First-principles data

Q: What does r2SCAN+rVV10 give for CaSnSiS4 [P21/m] (remark: has imaginary modes)?
A: The minimum phonon frequency (negative if imaginary) is -74 cm⁻¹, the ω_max is 591 cm⁻¹ and the highest LO phonon frequency at Γ is 591 cm⁻¹.

Task: estimate the r2SCAN result for Ba₂Ag₂NiO₂Se₂ [I4/mmm] (remark: has imaginary modes).
Answer: minimum phonon frequency (negative if imaginary) -13 cm⁻¹, ω_max 446 cm⁻¹ and highest LO phonon frequency at Γ 405 cm⁻¹

Q: What does r2SCAN+U give for LaMnTeO₆ [C2/c] (remark: has imaginary modes)?
A: The minimum phonon frequency (negative if imaginary) is -19 cm⁻¹, the ω_max is 742 cm⁻¹ and the highest LO phonon frequency at Γ is 741 cm⁻¹.

Task: estimate the r2SCAN+U result for Ba₂NiTeO₆ [R3̄m] (remark: has imaginary modes).
Answer: minimum phonon frequency (negative if imaginary) -22 cm⁻¹, ω_max 750 cm⁻¹ and highest LO phonon frequency at Γ 746 cm⁻¹